Relaxed structures from a DFT study of interstitial Cu at the As core of the 30° Shockley partial in AlAs (F-43m)

They can include metastable forms and reference structures, such as a clean host or a free molecule. Learned potentials proposed many of the starting structures, and made any amorphous part.

The defect in the dipole's cell (Al288As288Cu, charge +1), relaxed in r2SCAN:
577
Lattice="21.4726 -19.6914 0.9582 20.3661 19.6914 -0.876 0 0 16.0645" pbc="T T T"
As 12.513 9.423 -0.377
Al 14.851 10.233 -0.254
Al 28.767 10.228 -0.314
As 17.217 6.143 -0.206
As 24.185 6.129 -0.177
Al 26.497 6.939 -0.232
Al 19.542 6.951 -0.174
As 19.513 9.409 -0.187
As 26.464 9.398 -0.236
Al 21.831 10.221 -0.182
As 14.877 12.695 -0.228
Al 17.209 13.511 -0.153
Al 24.142 13.497 -0.177
Al 24.257 3.67 -0.12
As 21.833 12.681 -0.146
As 17.276 15.97 -0.063
As 24.17 15.957 -0.098
Al 15.242 0.422 0.037
Al 22.069 0.398 0.027
Al 19.605 16.808 -0.04
As 12.996 -0.457 0.125
Al 26.909 -2.863 0.223
Al 13.021 -2.919 0.28
As 29.342 -6.95 0.382
As 31.693 -3.596 0.37
Al 10.745 -6.31 0.463
Al 31.671 -6.08 0.473
As 10.783 -3.897 0.471
As 8.403 -7.018 0.591
Al 6.096 -2.893 0.716
Al 34.047 -2.819 0.827
As 6.148 -0.424 0.853
Al 3.908 0.451 0.96
As 41.281 -0.422 1.066
Al 38.978 0.412 1.13
As 34.213 -0.375 1.226
As 4.236 2.891 1.208
Al 6.594 3.695 1.274
As 6.654 6.153 1.374
Al 34.546 3.746 1.476
As 34.587 6.197 1.511
As 32.238 3.02 1.634
Al 9 6.942 1.554
Al 11.347 10.27 1.609
As 11.442 2.825 1.664
As 13.707 6.143 1.708
Al 29.954 7 1.655
As 29.94 9.449 1.674
As 9.6 -0.607 1.756
Al 13.766 3.687 1.783
Al 27.724 3.676 1.827
As 20.706 6.132 1.842
As 27.662 6.139 1.768
Al 23.024 6.943 1.831
Al 16.04 6.958 1.789
As 16.022 9.416 1.766
As 22.99 9.402 1.821
Al 18.349 10.229 1.819
Al 25.303 10.21 1.778
As 25.297 12.67 1.811
As 30.08 -0.43 1.919
As 18.458 2.862 1.891
As 25.42 2.856 1.892
Al 20.777 3.675 1.902
As 18.364 12.689 1.856
Al 20.684 13.509 1.871
Al 23.054 16.808 1.934
As 23.255 -0.423 2.037
Al 25.562 0.399 2.003
As 20.74 15.969 1.961
As 16.306 -0.413 2.1
Al 11.791 0.414 2.05
Al 18.611 0.41 2.053
As 18.761 -16.817 2.209
Al 21.073 -15.985 2.171
As 21.144 -13.525 2.247
Al 21.141 -6.148 2.25
As 21.08 -3.692 2.179
Al 16.443 -2.869 2.208
Al 23.399 -2.876 2.182
Al 16.528 -12.692 2.308
Al 23.466 -12.705 2.256
As 16.533 -10.235 2.331
As 23.492 -10.245 2.282
Al 18.847 -9.422 2.285
Al 25.819 -9.429 2.325
As 18.824 -6.964 2.267
As 25.812 -6.969 2.296
Al 14.186 -6.166 2.348
As 14.143 -3.706 2.306
As 28.098 -3.689 2.271
Al 30.422 -2.831 2.306
Al 32.213 0.667 2.302
Al 28.141 -6.146 2.366
Al 9.569 -3.006 2.39
As 30.496 -10.273 2.468
Al 11.896 -9.458 2.462
As 11.884 -7.007 2.491
As 32.84 -6.943 2.513
Al 7.234 -6.213 2.604
Al 35.184 -6.156 2.728
As 7.261 -3.76 2.664
Al 7.505 0.426 2.732
As 35.241 -3.696 2.815
Al 37.593 -2.885 2.91
As 2.842 -0.421 2.976
Al 0.548 0.423 3.034
As 37.82 -0.43 3.115
Al 35.517 0.372 3.215
As 7.819 2.831 3.266
As 35.666 2.855 3.444
Al 33.435 6.989 3.54
Al 10.189 3.6 3.604
As 10.182 6.081 3.591
As 12.513 9.42 3.64
Al 31.144 3.818 3.675
As 31.104 6.254 3.66
Al 12.512 6.946 3.693
Al 28.774 10.234 3.691
As 14.944 2.86 3.831
As 28.888 2.857 3.824
As 17.211 6.135 3.812
As 24.19 6.132 3.836
Al 19.538 6.948 3.843
Al 26.501 6.949 3.779
As 19.514 9.408 3.829
As 26.469 9.41 3.776
Al 14.848 10.237 3.763
Al 21.834 10.223 3.832
As 14.868 12.701 3.791
Al 24.157 13.503 3.831
As 21.947 2.856 3.919
Al 17.279 3.678 3.881
Al 24.256 3.673 3.893
As 21.843 12.687 3.868
Al 17.2 13.512 3.866
As 24.214 15.971 3.918
As 26.688 -0.423 4.045
Al 22.095 0.401 4.034
Al 28.992 0.378 3.964
As 17.258 15.972 3.962
Al 19.585 16.806 3.979
As 19.795 -0.419 4.053
Al 15.089 0.415 4.074
As 22.223 -16.809 4.172
Al 17.601 -15.995 4.231
Al 24.55 -15.977 4.181
As 17.609 -3.696 4.212
As 24.575 -3.697 4.213
Al 19.917 -2.874 4.179
Al 26.898 -2.87 4.246
As 12.749 -0.425 4.186
As 17.669 -13.53 4.3
As 24.627 -13.52 4.267
Al 19.983 -12.706 4.263
Al 26.959 -12.703 4.33
As 20.002 -10.244 4.291
As 26.996 -10.24 4.347
Al 22.323 -9.426 4.287
As 15.357 -6.975 4.34
As 22.307 -6.967 4.266
Al 17.667 -6.153 4.277
Al 24.632 -6.154 4.29
Al 12.965 -2.875 4.294
As 13.073 -10.258 4.438
Al 15.379 -9.431 4.352
As 29.346 -6.945 4.398
As 31.707 -3.588 4.381
Al 29.331 -9.42 4.452
Al 10.696 -6.154 4.477
Al 31.676 -6.076 4.487
As 10.653 -3.664 4.49
As 8.402 -6.999 4.595
Al 6.145 -2.869 4.669
Al 34.084 -2.85 4.829
As 6.44 -0.423 4.816
Al 4.088 0.422 4.944
Al 32.283 0.665 4.891
As 41.214 -0.422 5.096
Al 38.916 0.414 5.166
As 4.267 2.874 5.215
As 34.424 -0.443 5.26
Al 6.613 3.684 5.271
As 6.664 6.145 5.378
Al 34.57 3.751 5.477
As 34.595 6.2 5.53
Al 9.004 6.942 5.563
Al 11.347 10.272 5.623
As 11.395 2.795 5.705
As 32.281 2.998 5.654
As 13.694 6.124 5.728
Al 29.95 7.002 5.685
As 29.941 9.455 5.686
Al 13.743 3.661 5.808
Al 27.714 3.679 5.816
As 27.657 6.143 5.781
Al 16.031 6.947 5.805
Al 23.025 6.94 5.844
As 16.018 9.409 5.78
As 22.988 9.399 5.837
Al 18.347 10.225 5.834
Al 25.3 10.202 5.79
As 25.279 12.662 5.835
As 18.463 2.862 5.904
As 25.411 2.857 5.905
Al 20.782 3.675 5.917
As 20.708 6.131 5.857
As 18.365 12.685 5.868
Al 20.685 13.509 5.883
Al 23.055 16.816 5.937
As 30.277 -0.364 5.961
Al 18.627 0.41 6.036
Al 25.529 0.399 6.034
As 20.743 15.97 5.965
As 16.326 -0.42 6.052
As 23.231 -0.426 6.065
As 18.746 -16.815 6.226
Al 21.062 -15.983 6.188
As 21.076 -3.693 6.202
Al 16.448 -2.874 6.207
Al 23.394 -2.878 6.202
As 21.139 -13.523 6.264
Al 16.535 -12.69 6.324
Al 23.461 -12.697 6.272
As 23.492 -10.238 6.298
Al 18.849 -9.421 6.305
Al 25.821 -9.421 6.344
As 18.823 -6.964 6.289
As 25.821 -6.96 6.312
Al 14.196 -6.176 6.349
Al 21.14 -6.15 6.269
As 14.142 -3.716 6.279
As 28.124 -3.667 6.283
Al 30.452 -2.794 6.318
Al 11.66 0.4 6.261
As 16.535 -10.233 6.353
Al 11.904 -9.467 6.446
As 11.89 -7.017 6.428
Al 28.152 -6.131 6.381
As 30.498 -10.274 6.482
As 32.837 -6.942 6.53
Al 7.212 -6.248 6.603
Al 9.555 -2.993 6.605
As 7.21 -3.763 6.697
Al 35.179 -6.155 6.754
As 35.227 -3.694 6.858
Al 37.577 -2.877 6.938
As 2.871 -0.412 6.921
Al 0.568 0.424 7.003
Al 7.368 0.451 6.959
As 37.769 -0.419 7.175
As 9.54 -0.603 7.256
Al 35.466 0.433 7.304
As 7.781 2.864 7.303
As 35.665 2.892 7.473
Al 10.168 3.619 7.636
As 10.174 6.093 7.609
Al 33.429 6.996 7.554
Al 31.122 3.754 7.666
As 31.113 6.208 7.668
Al 12.509 6.949 7.71
As 12.513 9.422 7.655
Al 28.771 10.149 7.719
As 14.967 2.865 7.844
As 28.854 2.882 7.83
As 17.217 6.144 7.827
Al 26.496 6.931 7.8
As 19.512 9.409 7.845
As 26.453 9.397 7.796
Al 14.85 10.232 7.778
Al 21.831 10.22 7.85
As 14.877 12.695 7.804
Al 29.029 0.431 7.914
As 21.945 2.854 7.938
Al 17.29 3.69 7.893
Al 24.257 3.669 7.912
As 24.183 6.128 7.855
Al 19.542 6.951 7.859
As 21.828 12.68 7.886
Al 17.208 13.511 7.879
Al 24.135 13.495 7.854
As 24.158 15.953 7.933
As 26.727 -0.413 8.032
As 17.275 15.97 7.969
Al 19.603 16.808 7.992
As 19.758 -0.416 8.078
Al 15.249 0.426 8.069
Al 22.069 0.398 8.059
As 22.229 -16.81 8.179
Al 24.558 -15.979 8.184
As 17.59 -3.69 8.231
As 24.584 -3.691 8.226
Al 19.904 -2.871 8.196
As 12.992 -0.439 8.157
Al 17.608 -15.988 8.255
As 17.672 -13.525 8.32
As 24.63 -13.522 8.273
Al 19.986 -12.703 8.282
Al 26.965 -12.714 8.34
As 20.006 -10.243 8.308
Al 22.326 -9.424 8.305
As 22.312 -6.965 8.282
Al 17.657 -6.149 8.295
Al 24.637 -6.149 8.305
Al 13.076 -2.885 8.309
Al 26.909 -2.863 8.255
As 26.997 -10.248 8.36
Al 15.371 -9.429 8.369
As 15.342 -6.969 8.361
As 29.342 -6.95 8.415
As 31.692 -3.597 8.402
As 13.054 -10.236 8.457
Al 29.33 -9.425 8.466
Al 10.782 -6.341 8.492
Al 31.671 -6.08 8.505
As 10.812 -3.9 8.504
As 8.401 -7.058 8.614
Cu 8.42 -4.594 8.708
Al 6.064 -2.87 8.75
Al 34.046 -2.819 8.859
As 6.15 -0.413 8.884
Al 3.903 0.454 8.992
As 41.28 -0.421 9.098
Al 38.977 0.412 9.162
As 4.236 2.892 9.24
As 34.213 -0.375 9.258
Al 6.595 3.693 9.306
As 6.654 6.151 9.406
Al 34.546 3.746 9.509
As 34.587 6.197 9.544
Al 9 6.942 9.586
Al 11.347 10.27 9.641
As 11.441 2.827 9.698
As 32.238 3.02 9.667
As 13.707 6.143 9.741
Al 29.956 6.993 9.691
As 29.946 9.448 9.719
As 9.602 -0.601 9.788
Al 13.768 3.687 9.817
As 27.662 6.14 9.802
Al 16.04 6.958 9.822
As 16.022 9.416 9.798
Al 25.301 10.207 9.82
As 25.285 12.669 9.843
As 18.457 2.862 9.923
As 25.419 2.856 9.925
Al 20.777 3.675 9.935
Al 27.724 3.675 9.86
As 20.706 6.132 9.874
Al 23.023 6.942 9.865
As 22.989 9.402 9.854
Al 18.349 10.229 9.852
As 18.363 12.689 9.889
Al 20.683 13.509 9.906
As 30.08 -0.43 9.951
Al 25.562 0.399 10.035
As 20.737 15.97 9.993
Al 23.048 16.812 9.97
As 16.304 -0.413 10.133
As 23.254 -0.422 10.069
Al 11.794 0.42 10.094
Al 18.611 0.41 10.085
As 18.761 -16.817 10.241
Al 21.073 -15.984 10.203
As 21.08 -3.692 10.212
Al 16.445 -2.869 10.241
Al 23.399 -2.876 10.214
As 21.144 -13.525 10.28
Al 16.529 -12.693 10.34
Al 23.465 -12.705 10.288
As 23.492 -10.245 10.315
Al 18.848 -9.422 10.318
As 18.824 -6.964 10.3
As 25.812 -6.969 10.328
Al 21.142 -6.148 10.282
As 14.139 -3.708 10.343
As 28.098 -3.689 10.303
Al 30.422 -2.831 10.339
Al 32.213 0.666 10.334
As 16.534 -10.236 10.365
Al 25.819 -9.429 10.358
Al 14.19 -6.171 10.38
Al 28.141 -6.146 10.398
As 30.496 -10.274 10.5
Al 11.905 -9.463 10.497
As 11.885 -7.01 10.537
As 32.84 -6.944 10.545
Al 9.589 -2.975 10.471
Al 7.217 -6.23 10.675
As 7.232 -3.738 10.73
Al 35.184 -6.157 10.76
As 35.24 -3.697 10.848
Al 7.501 0.427 10.773
Al 37.592 -2.885 10.943
As 2.841 -0.419 11.008
As 37.82 -0.431 11.148
Al 0.546 0.424 11.066
Al 35.517 0.372 11.247
As 7.82 2.83 11.3
As 35.666 2.855 11.477
Al 10.19 3.601 11.641
As 10.182 6.081 11.624
Al 33.435 6.989 11.573
Al 31.144 3.818 11.708
As 31.104 6.254 11.696
Al 12.512 6.946 11.727
As 12.513 9.42 11.673
Al 28.774 10.235 11.737
As 17.211 6.135 11.844
Al 26.501 6.949 11.815
As 26.469 9.41 11.814
Al 14.848 10.237 11.795
As 14.868 12.701 11.823
As 14.944 2.86 11.864
As 28.888 2.857 11.856
Al 17.279 3.678 11.914
Al 24.256 3.673 11.926
As 24.19 6.133 11.87
Al 19.538 6.948 11.876
As 19.514 9.408 11.861
Al 21.834 10.223 11.868
As 21.843 12.686 11.901
Al 17.2 13.512 11.899
Al 24.157 13.503 11.877
As 24.208 15.971 11.946
Al 28.992 0.378 11.996
As 21.947 2.856 11.951
As 17.257 15.972 11.994
Al 19.584 16.806 12.013
As 19.794 -0.419 12.085
As 26.687 -0.423 12.077
Al 15.089 0.415 12.109
Al 22.095 0.401 12.066
As 22.222 -16.809 12.205
Al 24.549 -15.977 12.214
As 17.607 -3.696 12.245
As 24.575 -3.697 12.245
Al 19.917 -2.874 12.211
As 12.748 -0.423 12.225
Al 17.601 -15.995 12.263
As 17.669 -13.53 12.333
As 24.627 -13.519 12.299
Al 19.983 -12.706 12.295
As 20.002 -10.244 12.324
Al 22.323 -9.426 12.319
As 22.307 -6.967 12.299
Al 17.666 -6.153 12.31
Al 24.632 -6.154 12.323
Al 12.966 -2.874 12.339
Al 26.898 -2.87 12.279
Al 26.96 -12.703 12.362
As 26.996 -10.24 12.379
Al 15.379 -9.431 12.384
As 15.356 -6.975 12.374
As 29.346 -6.945 12.43
As 31.707 -3.588 12.414
As 13.073 -10.257 12.476
Al 29.331 -9.42 12.484
Al 10.695 -6.155 12.527
Al 31.676 -6.076 12.519
As 10.655 -3.664 12.549
As 8.401 -6.997 12.646
Al 6.138 -2.866 12.823
Al 34.085 -2.85 12.862
As 6.434 -0.418 12.853
Al 32.283 0.665 12.924
Al 4.085 0.424 12.98
As 41.214 -0.422 13.128
Al 38.916 0.414 13.199
As 4.266 2.876 13.247
As 34.424 -0.443 13.292
Al 6.612 3.684 13.307
As 6.664 6.145 13.41
Al 34.569 3.751 13.509
As 34.595 6.201 13.563
Al 9.004 6.942 13.596
As 11.397 2.795 13.739
As 32.281 2.998 13.687
Al 29.948 7.01 13.72
As 29.937 9.457 13.729
Al 11.347 10.272 13.656
Al 13.743 3.661 13.843
Al 27.714 3.68 13.848
As 13.695 6.125 13.761
As 27.658 6.144 13.815
Al 16.031 6.948 13.837
As 16.018 9.409 13.812
Al 25.302 10.207 13.833
As 18.463 2.862 13.937
As 25.411 2.857 13.938
Al 20.782 3.675 13.95
As 20.708 6.132 13.889
Al 23.025 6.941 13.878
As 22.989 9.4 13.87
Al 18.347 10.225 13.867
As 18.366 12.685 13.9
As 25.291 12.664 13.869
Al 20.686 13.508 13.918
As 30.277 -0.364 13.993
As 20.744 15.969 13.997
Al 23.056 16.814 13.976
As 16.326 -0.42 14.086
As 23.231 -0.426 14.097
Al 18.626 0.41 14.069
Al 25.529 0.399 14.066
Al 21.062 -15.983 14.221
As 21.076 -3.693 14.234
Al 16.444 -2.874 14.241
Al 23.394 -2.878 14.234
As 18.746 -16.815 14.259
As 21.139 -13.523 14.296
Al 23.46 -12.697 14.305
As 23.492 -10.238 14.33
Al 18.848 -9.421 14.337
As 18.822 -6.963 14.322
As 25.821 -6.96 14.344
Al 21.139 -6.15 14.301
As 14.144 -3.714 14.319
As 28.124 -3.667 14.315
Al 11.66 0.4 14.308
Al 16.534 -12.689 14.356
As 16.534 -10.232 14.386
Al 25.821 -9.421 14.376
Al 14.19 -6.171 14.382
Al 28.152 -6.131 14.414
Al 30.452 -2.794 14.351
As 30.498 -10.274 14.514
Al 11.896 -9.461 14.481
As 11.886 -7.012 14.477
As 32.837 -6.942 14.562
Al 7.229 -6.225 14.677
Al 9.54 -3.002 14.676
Al 35.179 -6.155 14.787
As 7.239 -3.777 14.768
As 35.227 -3.694 14.89
Al 37.577 -2.877 14.971
As 2.87 -0.413 14.954
Al 0.568 0.424 15.035
Al 7.369 0.452 15
As 37.769 -0.419 15.207
As 9.541 -0.598 15.289
Al 35.467 0.434 15.336
As 7.781 2.867 15.337
As 35.665 2.892 15.506
As 10.174 6.094 15.642
Al 33.427 6.999 15.586
Al 10.167 3.619 15.669
Al 31.122 3.755 15.698
As 31.112 6.209 15.7
Al 12.509 6.95 15.742
Al 29.029 0.431 15.946
As 14.967 2.862 15.876
As 28.854 2.882 15.862
Al 17.289 3.69 15.925
As 21.945 2.854 15.97
As 19.758 -0.416 16.11
As 26.727 -0.413 16.064
As 22.229 -16.81 16.211
Al 24.557 -15.979 16.218
Al 19.904 -2.871 16.228
Al 17.607 -15.988 16.288
As 24.63 -13.522 16.306
Al 19.985 -12.703 16.314
As 20.006 -10.243 16.34
Al 22.326 -9.424 16.337
As 22.312 -6.965 16.314
Al 17.655 -6.148 16.327
Al 24.636 -6.149 16.337
As 17.591 -3.69 16.263
As 24.584 -3.691 16.258
As 17.672 -13.524 16.352
Al 26.965 -12.713 16.372
As 26.997 -10.248 16.392
Al 15.367 -9.426 16.401
As 15.34 -6.967 16.393
As 13.051 -10.234 16.49
Al 29.33 -9.425 16.498
